Computed values

formula, symmetry, case, theory, remark, BEEF-vdW formation energy [eV per atom], BEEF-vdW ensemble spread in E_form [eV per atom], ensemble error estimate for the energy with respect to the mixture of competing phases [meV per atom], ensemble probability of stability against decomposition into its competing phases [%]
Bi₂Ge₄Se₇, "Cm, no. 8", compare: mixture, BEEF-vdW, relaxed again to a volume 9% larger than its try's, -0.288, 0.038, 32, 30